DFT results

When B4 magnesium selenide is calculated with PET-OMAD-S (machine-learned potential), the Voigt–Reuss–Hill shear modulus is 11.25 GPa, the isotropic Young's modulus in the Voigt–Reuss–Hill (VRH) scheme is 31.34 GPa, the c11 is 66.30 GPa, the c12 is 47.56 GPa, the c13 is 35.40 GPa and the c33 is 70.15 GPa.

When monoclinic Ga₄N₂PAs (Pm) ((010) biaxial strain, ε = +2.4%) is calculated with DFT-PBEsol, the longest P bond length in the first coordination shell is 2.439 Å and the ε⊥ (normal to the (010) plane) is -1.867 %.